DFT results

Sr₄BiBr₅ (strontium bismuth bromide) in C2/m, #12, (010) surface, 9.2 Å thick film
functional: HISS+SOC
electron affinity: 2.54 eV

ZrTeS4, Se substituting for S (next to 2 Te and 1 Zr) in a sheet, 1 in 48
functional: DFT (PBEsol)
electron affinity: 4.80 eV

AlIn₂AsSb₂(100) surface in I4̄m2, #119, 8.8 Å thick film
functional: MS-B86bl
electron affinity: 3.74 eV

MoW₂S₄Te₂, neutral antisite Mo on the Te sublattice (MoTe) (next to 1 Mo and 2 W) in a sheet, cell size N_atoms = 27
functional: HSEsol
remark: doubtful
electron affinity: 3.30 eV